Computed values

crystal & symmetry & case & method & remark & result & experiment \\
\hline
SnSe2O6 & Pa-3 & V substituting for Sn, 1 in 4 & PBE & - & unit-cell parameter a 8.313 Å; mean dopant–neighbour distance over the 6 closest atoms 1.940 Å; volumetric strain based on volume per atom -2.534 % & - \\
InP & - & substitutional selenium on the phosphorus site, substituted fraction x = 1/16 & PBE & - & unit-cell parameter a 6.000 Å; mean dopant–neighbour distance over the 4 closest atoms 2.761 Å; volumetric strain based on volume per atom 2.075 % & - \\
InGaAlSb3 & Imm2, orthorhombic & - & PBEsol & - & unit-cell parameter a 4.430 Å; cell parameter along the b axis 4.437 Å; cell parameter along the c axis 18.78 Å; mass per unit volume 5.190 g/cm³; mean nearest-neighbour distance 2.692 Å; shortest interatomic distance d_min 2.666 Å & - \\
TiCoSb & R3m & Sn substituting for Sb, under -2% of biaxial strain in the (111) plane (on the ordered crystal's own axes), 1 in 8 & PBEsol & - & unit-cell parameter a 4.031 Å; cell parameter along the c axis 10.31 Å; mean dopant–neighbour distance over the 4 closest atoms 2.530 Å; volumetric strain based on volume per atom 0.519 % & - \\
MgGeO3 & C2/m & - & PBE & - & unit-cell parameter a 12.88 Å; cell parameter along the b axis 3.067 Å; cell parameter along the c axis 5.845 Å; mass per unit volume 4.257 g/cm³; mean nearest-neighbour distance 1.820 Å; angle β between the conventional lattice vectors a and c 101.6 deg & MgGeO3 (ilmenite, R-3): density = 4.97 g/cm³ \\
Fe2W & P6_3/mmc, hexagonal & substitutional manganese on the iron site (site 1 of 2), Mn doping level: 12.5% & PBEsol & doubtful & unit-cell parameter a 4.635 Å; cell parameter along the c axis 7.617 Å; mean dopant–neighbour distance over the 6 closest atoms 2.347 Å; volumetric strain based on volume per atom 0.295 % & - \\
TaW3 & R-3m & - & PBE & - & unit-cell parameter a 9.071 Å; cell parameter along the c axis 2.785 Å; mass per unit volume 18.39 g/cm³; mean nearest-neighbour distance 2.778 Å; shortest interatomic distance d_min 2.778 Å & - \\
KLaTi2O6 & P4/mmm, tetragonal & substitutional nitrogen on the oxygen site (site 2 of 3), N doping level: 4.17% & LDA & - & unit-cell parameter a 3.854 Å; cell parameter along the c axis 7.779 Å; mean dopant–neighbour distance over the 2 closest atoms 1.903 Å; volumetric strain based on volume per atom 0.554 % & - \\